DFT results

* Zr₃FeN (space group #63), Al on the Fe site, 1 in 6: r2SCAN meta-GGA density of states within about 0.4 eV of the Fermi level 0.662 states/eV per atom
* KNa₂Sb (space group #225), (110) slab, 5.4 Å film: r2SCAN meta-GGA calculated band gap 0.70 eV; vs experiment: KNa2Sb (cubic, AlCu2Mn type, Fm-3m): band gap = 1.0 eV (p-type)
* ZrRuCoGa (space group #216), neutral vacant Ga site, 32-atom cell, from the pure elements: PET-MAD-S 1.6 (machine-learned potential) formation energy 3.68 eV
* Li₂HgSiSe₄ (space group #121), (100) slab, 8.6 Å film: DFT-LDA ionization energy 4.73 eV
* GdCuO₃ (space group #167): DFT (PBEsol) lattice constant a 5.436 Å, lattice constant c 12.52 Å
* Ni₂AgCuIn₈ (space group #89), (110) slab, 9.3 Å film: HISS work function 4.59 eV
* Hf5NbIn2 (space group I4/mmm), (100) surface, 8.7 Å film: HSE06 hybrid DFT calculated band gap 0.00 eV
* ordered K₀.₅Na₀.₅LiS (space group #99), neutral vacant S site (site 2 of 2), 24-atom cell, from the pure elements: r2SCAN meta-GGA formation energy 5.16 eV
* ordered RbBe₄As₀.₅P₂.₅ (space group #10): PET-MAD-S 1.6 (machine-learned potential) shear modulus (Hill average) 52.17 GPa, Young's modulus (Hill average) 123.7 GPa, highest zone-centre vibration of the computed cell 664.5 cm⁻¹, energy of mixing from RbBe4P3 and RbBe4As3 in the R-3m structure 4.595 meV/atom, Poisson's ratio (Hill average) 0.186, longitudinal speed of sound in a polycrystal 6.738 km/s
* TiTaO4 (space group P2/c), (001) surface, 7.5 Å film: HSE06 hybrid DFT (remark: doubtful: it includes the strain energy of another functional's geometry) surface energy 1.50 J/m²
* Yb₃Co (space group #62), (100) slab, 3.6 Å film: r2SCAN+SOC (remark: 4f moments left out) density of states within about 0.2 eV of the Fermi level 0.558 states/eV per atom, largest spin moment on one atom 1.366 μB, largest orbital moment on one atom, in size 0.052 μB
* Pt₃Zn₂ (space group #166), (101̄1) slab, 9.7 Å film: HSE06 hybrid DFT work function 4.82 eV
* Mn₂Al₃Si₂ (space group #8): r2SCAN meta-GGA lattice constant a 8.225 Å, lattice constant b 2.987 Å, lattice constant c 8.227 Å
* CsGaBiH (space group #156), (112̄0) slab, 13.6 Å film: r2SCAN meta-GGA calculated smallest direct gap 1.297 eV
* Mo₃Ga₂B₂ (space group #71): DFT (PBEsol) volume 12.3 Å³ per atom
* Cs₂AuCdO (space group #2), neutral Au-on-Cd antisite defect, 30-atom cell, from the pure elements: PET-OMAD-S (machine-learned potential) formation energy 0.36 eV